First-principles data

Ga6AlAs4Sb3 (space group Cm), neutral Sb vacancy (site 3 of 3), 42-atom cell, from the pure elements | PBEsol (remark: doubtful) | defect formation enthalpy ΔH$_f$: 2.4 eV
As$_2$O$_3$ (space group C2, monoclinic), Sn replacing As, 1 in 12 | r2SCAN+D3(BJ) | unit-cell parameter a: 8.462 Å | unit cell dimension b: 4.556 Å | unit-cell parameter c: 5.166 Å | average bond length at the dopant site (3 nearest neighbors): 1.999 Å | change in average atomic volume: 1.445 %
NaTl$_2$AlF$_6$ (space group Fm$\bar{3}$m, cubic), Hg replacing Tl, 1 in 8 | PET-OMat-S+D3(BJ) (machine-learned potential) | substitution energy: 2.4 eV
ScAu$_2$AgGa$_2$(11$\bar{2}$0) (space group P$\bar{3}$m1, trigonal), 6.7 Å film | PET-OMAD-S (machine-learned potential) | E$_{surf}$: 1.1 J/m^2